Simulation summary

harmonic transition-state theory on rev-vdW-DF2 gives *COOH → *COH + *O over Rh(211) (remark: this method missed its lab check on barriers) a log10 k_fwd (s⁻¹) at 200 °C of -1.2, a log10 k_fwd (s⁻¹) at 300 °C of 1.2, a log10 k_fwd (s⁻¹) at 400 °C of 2.9 and a lg(k_rev/s⁻¹) at 300 °C, site-normalised, unit coverages of 0.6.
harmonic transition-state theory on RPBE//rev-vdW-DF2 predicts that the reaction CH2N(CH2)NH2* → CH2NCH2* + NH2* on Cu(111) has a log10 k_fwd (s⁻¹) at 200 °C of 7.3, a log10 k_fwd (s⁻¹) at 300 °C of 8.6, a log10 k_fwd (s⁻¹) at 400 °C of 9.5 and a lg(k_rev/s⁻¹) at 300 °C, site-normalised, unit coverages of 0.6.
harmonic transition-state theory on optB88-vdW//rev-vdW-DF2 gives the reaction SiBr3CH3* → SiBr3* + CH3* on Si-terminated C54-TiSi2(111) (remark: the same calculation in rev-vdW-DF2 missed its lab check on barriers) a log10 k_fwd (s⁻¹) at 200 °C of -6.9, a log10 k_fwd (s⁻¹) at 300 °C of -3.4, a log10 k_fwd (s⁻¹) at 400 °C of -0.9, a lg(k_rev/s⁻¹) at 300 °C, site-normalised, unit coverages of -5.7 and a log₁₀ of the surface reaction probability per collision from the gas phase at 300 °C of -15.5.
harmonic transition-state theory on rev-vdW-DF2 gives the Langmuir–Hinshelwood step RuF₅* + Si(CH₃)₃* → RuF₄* + SiF(CH₃)₃* on Ru(0001) (remark: this method missed its lab check on barriers; a lower minimum lies just before the saddle; further bonds break past the saddle) a log10 of the forward rate constant in s⁻¹ at 200 °C, per site at unit coverages of 7.6, a log10 of the forward rate constant in s⁻¹ at 300 °C, per site at unit coverages of 8.5 and a log10 of the forward rate constant in s⁻¹ at 400 °C, per site at unit coverages of 9.2.
harmonic transition-state theory on optB88-vdW//rev-vdW-DF2 predicts that the reaction cyclo[C(CH2CH3)(O)CCCHCHCH]* → CH3CH2C(O)CCCHCHCH* on Mo(321) (remark: the same calculation in rev-vdW-DF2 missed its lab check on barriers) has a log10 k_fwd (s⁻¹) at 200 °C of 9.1, a log10 k_fwd (s⁻¹) at 300 °C of 9.8, a log10 k_fwd (s⁻¹) at 400 °C of 10.3 and a log10(k_rev/s⁻¹) at 300 °C of 6.4.
harmonic transition-state theory on optB88-vdW//rev-vdW-DF2 gives the reaction CHCHC(CHC)CHC* + O* → CCHC(CHC)CHC* + OH* on the Co(0001) surface (remark: the same calculation in rev-vdW-DF2 missed its lab check on barriers) a log10 of the forward rate constant in s⁻¹ at 200 °C, per site at unit coverages of 0.3, a log10 of the forward rate constant in s⁻¹ at 300 °C, per site at unit coverages of 2.6, a log10 of the forward rate constant in s⁻¹ at 400 °C, per site at unit coverages of 4.2 and a lg(k_rev/s⁻¹) at 300 °C, site-normalised, unit coverages of 5.3.
harmonic transition-state theory on RPBE//rev-vdW-DF2 gives *Ti(NH₃)F₂ → *Ti(NH₃)F + *F on the N/Ti-terminated TiN(100) facet a log10 k_fwd (s⁻¹) at 200 °C of -0.6, a log10 k_fwd (s⁻¹) at 300 °C of 1.9, a log10 k_fwd (s⁻¹) at 400 °C of 3.6 and a lg(k_rev/s⁻¹) at 300 °C, site-normalised, unit coverages of 13.1.
harmonic transition-state theory on r2SCAN+rVV10//rev-vdW-DF2 predicts that the transfer of one hydrogen atom from adsorbed CH₃C(C)CH₃ to the Mo/N-terminated β-Mo₂N(001) surface to leave adsorbed CH₃C(C)CH₂ (remark: the same calculation in rev-vdW-DF2 missed its lab check on barriers) has a log10 k_fwd (s⁻¹) at 200 °C of 5.8, a log10 k_fwd (s⁻¹) at 300 °C of 6.9, a log10 k_fwd (s⁻¹) at 400 °C of 7.7 and a lg(k_rev/s⁻¹) at 300 °C, site-normalised, unit coverages of 5.1.